DFT results

With DFT (r2SCAN), we obtain for an In atom (bonded to 6 O; to 5 O without the defect; 3.95 Å from the defect) at an O vacancy (charge +2; the missing O was bonded to 1 In, 1 Ga and 1 Zn; nearest metals Ga at 2.1 Å, Zn at 2.1 Å, In at 2.5 Å, Ga at 3.0 Å and Zn at 3.4 Å) in amorphous form of InGaZnO₄ (remark: not checked against measurements; a learned potential made the glass; without the cell's charged background, about 0.2 eV higher per unit of positive charge; with the core hole its sign may differ) an initial-state In 1s core-level binding energy shift relative to the In average in the defect-free film of 0.07 eV and an initial-state In 1s core-level shift (CLS) from the same atom's binding energy in the pristine structure of 0.46 eV.
Calculations on an In atom (bonded to 6 O; 3.74 Å from the defect) at interstitial H (charge -1; as a hydroxyl; nearest metals In at 2.6 Å, In at 2.6 Å, In at 2.6 Å, In at 2.8 Å and In at 3.1 Å) in non-crystalline In-Ga oxide of metal composition In:Ga = 3:1 with DFT (r2SCAN) (remark: not checked against measurements; a learned potential made the glass; it may ionize in a larger cell; metals trap two of the electrons, and in HSE06 such forms are almost never as stable as charge +1; includes a lasting rearrangement of the glass; without the cell's charged background, about 0.2 eV higher per unit of positive charge; with the core hole its sign may differ) yield an initial-state In 1s core-level binding energy shift relative to the In average in the defect-free film of -0.48 eV and an initial-state In 1s core-level shift (CLS) from the same atom's binding energy in the pristine structure of -0.12 eV.
With DFT (r2SCAN), we obtain for an In atom (bonded to 5 O; 2.67 Å from the defect) at interstitial H (charge +1; as a hydroxyl; nearest metals Zn at 2.2 Å, In at 2.6 Å, In at 2.7 Å, In at 2.8 Å and In at 2.9 Å) in non-crystalline In–Ga–Zn oxide with [In]:[Ga]:[Zn] = 10:1:1 (remark: not checked against measurements; a learned potential made the glass; without the cell's charged background, about 0.2 eV higher per unit of positive charge; with the core hole its sign may differ) an initial-state In 1s core-level binding energy shift relative to the In average in the defect-free film of -0.24 eV and an initial-state In 1s core-level shift (CLS) from the same atom's binding energy in the pristine structure of 0.11 eV.
With DFT (r2SCAN), we obtain for an In atom (bonded to 4 O; 2.52 Å from the defect) at interstitial H (charge -1; as H on metal; nearest metals Ga at 1.6 Å, In at 2.5 Å, Zn at 3.3 Å, Zn at 3.3 Å and In at 3.3 Å) in non-crystalline In–Ga–Zn oxide with [In]:[Ga]:[Zn] = 2:2:1 (remark: not checked against measurements; a learned potential made the glass; usually not the lowest form at this charge; without the cell's charged background, about 0.2 eV higher per unit of positive charge; with the core hole its sign may differ) an initial-state In 1s core-level binding energy shift relative to the In average in the defect-free film of -0.07 eV and an initial-state In 1s core-level shift (CLS) from the same atom's binding energy in the pristine structure of 0.04 eV.
With DFT (r2SCAN), we obtain for an In atom (bonded to 5 O and 1 H; to 6 O without the defect; 2.07 Å from the defect) at interstitial H (charge -1; as H on metal; nearest metals Zn at 1.7 Å, Zn at 1.8 Å, In at 2.1 Å, In at 3.1 Å and In at 3.3 Å) in non-crystalline In–Ga–Zn oxide with [In]:[Ga]:[Zn] = 2:1:1 (remark: not checked against measurements; a learned potential made the glass; usually not the lowest form at this charge; without the cell's charged background, about 0.2 eV higher per unit of positive charge; with the core hole its sign may differ) an initial-state In 1s core-level binding energy shift relative to the In average in the defect-free film of 0.39 eV and an initial-state In 1s core-level shift (CLS) from the same atom's binding energy in the pristine structure of 0.13 eV.
With DFT (r2SCAN), we obtain for an In atom (bonded to 6 O; 3.43 Å from the defect) at interstitial H (charge -1; as H on metal; nearest metals In at 2.0 Å, In at 2.0 Å, In at 2.6 Å, In at 2.8 Å and In at 3.4 Å) in amorphous In2O3 (remark: not checked against measurements; a learned potential made the glass; usually not the lowest form at this charge; without the cell's charged background, about 0.2 eV higher per unit of positive charge; with the core hole its sign may differ) an initial-state In 1s core-level binding energy shift relative to the In average in the defect-free film of 0.14 eV and an initial-state In 1s core-level shift (CLS) from the same atom's binding energy in the pristine structure of -0.02 eV.
Calculations on an In atom (bonded to 5 O; 3.93 Å from the defect) at an O vacancy (charge +2; the missing O was bonded to 1 Ga and 3 Zn; nearest metals Ga at 1.8 Å, Zn at 2.0 Å, Zn at 2.2 Å, Zn at 2.7 Å and In at 3.6 Å) in amorphous In-Ga-Zn oxide (In:Ga:Zn = 2:1:2) with DFT (r2SCAN) (remark: not checked against measurements; a learned potential made the glass; without the cell's charged background, about 0.2 eV higher per unit of positive charge; with the core hole its sign may differ) yield an initial-state In 1s core-level binding energy shift relative to the In average in the defect-free film of -0.11 eV and an initial-state In 1s core-level shift (CLS) from the same atom's binding energy in the pristine structure of -0.15 eV.
With DFT (r2SCAN), we obtain for an In atom (bonded to 6 O; 2.70 Å from the defect) at interstitial H (charge +1; as a hydroxyl; nearest metals Zn at 2.3 Å, In at 2.6 Å, In at 2.7 Å, In at 2.7 Å and Zn at 3.0 Å) in amorphous In-Ga-Zn oxide (In:Ga:Zn = 5:1:3) (remark: not checked against measurements; a learned potential made the glass; without the cell's charged background, about 0.2 eV higher per unit of positive charge; with the core hole its sign may differ) an initial-state In 1s core-level binding energy shift relative to the In average in the defect-free film of -0.24 eV and an initial-state In 1s core-level shift (CLS) from the same atom's binding energy in the pristine structure of 0.41 eV.